Compound & Symmetry & Functional & Result \\
\hline
LiAg5Br2Cl4 & Amm2 & r2SCAN+rVV10 & number of electrons in occupied 4d states per Ag atom 9.9; centroid of the occupied Ag 4d PDOS (E$_{VBM}$ = 0) -2.42 eV; number of electrons in occupied 4p states per Br atom 5.5; centroid of the occupied Br 4p PDOS (E$_{VBM}$ = 0) -2.78 eV; number of electrons in occupied 3p states per Cl atom 5.6; centroid of the occupied Cl 3p PDOS (E$_{VBM}$ = 0) -3.29 eV \\
Ca2Cu3Ga & P63/mmc & r²SCAN & hyperbolic bandwidth 0.00 eV; mean imaginary part of the interband dielectric function from 800 to 2500 nm 49 \\
monoclinic CCrV & No. 14 & r²SCAN & number of electrons in occupied 3d states per V atom 3.8; mean energy of the filled vanadium 3d states measured from the Fermi level -2.36 eV; number of electrons in occupied 3d states per Cr atom 5.0; mean energy of the filled chromium 3d states measured from the Fermi level -2.53 eV; number of electrons in occupied 2p states per C atom 3.3; mean energy of the filled carbon 2p states measured from the Fermi level -4.71 eV \\
rhombohedral Ir$_{7}$Rh$_{2}$Y$_{3}$ & No. 166 & r²SCAN & atomic volume 17.4 A^3/atom \\
hexagonal AuC$_{2}$Ta$_{3}$ & No. 194 & r²SCAN & G-modulus 114 GPa; Young's modulus of elasticity 298 GPa; Poisson's ratio 0.30; ρ$_{calc}$ 15.5 g/cm3; bulk modulus 252 GPa; universal anisotropy index A^U 0.18 \\
tetragonal AlAuV$_{2}$ & No. 139 & r²SCAN & calculated electronic band gap E$_{g}$ with SOC included 0.00 eV \\
trigonal CaNpO$_{6}$Tc & No. 163 & HSE06 & calculated lowest direct bandgap 2.41 eV \\
orthorhombic Al$_{8}$CoRh$_{2}$ & No. 71 & r²SCAN & lightness (L*) 74; a* coordinate in CIELAB color space 1; b* -3; CIE 1976 a,b chroma 3 \\
cubic FeV$_{3}$ & No. 223 & r²SCAN & ⟨q$_{Bader}$⟩(V) 0.48 e; ⟨q$_{Bader}$⟩(Fe) -1.44 e \\
NaLi6SbO6 & R-3m & r2SCAN shifted to the HSE06 gap & n$_{∞}$ 1.69; high-frequency relative permittivity 2.87; n(589 nm) 1.72; birefringence in the long-wavelength limit 0.017; double refraction for 589 nm light 0.018; Abbe number V$_{d}$ 44 \\
orthorhombic BrO$_{4}$Yb$_{3}$ & No. 63 & r²SCAN & NN Yb–O separation 2.15 Å; NN Yb–Br separation 3.13 Å \\
trigonal Cl$_{9}$Cs$_{3}$Mn$_{2}$Tl & No. 164 & r2SCAN+U+rVV10 & orbital-resolved DOS at E$_{F}$ for Tl 6s (eV⁻¹ per Tl atom) 0.72; orbital-resolved DOS at E$_{F}$ for Tl 6p (eV⁻¹ per Tl atom) 0.001; orbital-resolved DOS at E$_{F}$ for Mn 3d (eV⁻¹ per Mn atom) 0.061; orbital-resolved DOS at E$_{F}$ for Cl 3p (eV⁻¹ per Cl atom) 0.086 \\
orthorhombic AgCrRb$_{2}$Se$_{4}$ & No. 70 & r2SCAN+rVV10 & atomic volume 29.8 A^3/atom \\
RbCoSbCl6 & P312 & r2SCAN+U+rVV10 shifted to the HSE06 gap & absorption threshold for vertical transitions at α = 1 μm⁻¹ 3.47 eV; calculated energy difference ΔE (absorption onset minus band gap) 0.01 eV; absorption threshold for vertical transitions at α = 10 μm⁻¹ 3.49 eV; optical absorption coefficient for vertical transitions at a wavelength of 589 nm 0.00 per μm; theoretical maximum power conversion efficiency of a 0.5 μm thick solar cell from direct absorption 1.0 % \\
cubic CrO$_{6}$SbSr$_{2}$ & No. 225 & r2SCAN+U & mean atoms-in-molecules (AIM) basin volume for Sr 15.7 Å^3; mean atoms-in-molecules (AIM) basin volume for Cr 7.5 Å^3; mean atoms-in-molecules (AIM) basin volume for Sb 8.2 Å^3; mean atoms-in-molecules (AIM) basin volume for O 12.6 Å^3 \\
tetragonal AgF$_{6}$NiPd & No. 102 & r2SCAN+U & magnetic moment 0.11 μB/atom \\
tetragonal CaLa$_{5}$Y$_{4}$ & No. 123 & r²SCAN & G-modulus 19.1 GPa; Young's modulus of elasticity 46.9 GPa; Poisson's ratio 0.23; ρ$_{calc}$ 4.88 g/cm3; bulk modulus 28.6 GPa; universal anisotropy index A^U 1.5 \\
orthorhombic AgSY$_{3}$ & No. 62 & r2SCAN+rVV10 & N(E$_{F}$) 0.56 per eV per atom \\
PdSe4S2Br2 & P-1 & r2SCAN+rVV10 & E(VB) − E(VB−1) 0.14 eV \\
Rh2MnGe & P4/mmm & r²SCAN & reflectance at 450 nm 47 %; reflectance at 550 nm 44 %; reflectance at 633 nm 47 %; reflectance at 650 nm 48 % \\
tetragonal InPd$_{5}$Zn$_{4}$ & No. 123 & r²SCAN & hyperbolic bandwidth 0.00 eV; mean imaginary part of the interband dielectric function from 800 to 2500 nm 23 \\
monoclinic O$_{9}$Sr$_{3}$TiV$_{2}$ & No. 5 & r2SCAN+U & elastic stiffness constant C$_{46}$ 4.8 GPa \\
triclinic AsGeP & No. 1 & r2SCAN+rVV10 & hole mass 6° off the c-axis 0.23 m_e; m* of holes at 6° from the normal to (100) 0.37 m_e; hole effective mass at 8° from the b axis 1.3 m_e \\
monoclinic Cl$_{6}$CsHg$_{2}$Tl & No. 15 & r2SCAN+rVV10 & atomic volume 31.5 A^3/atom \\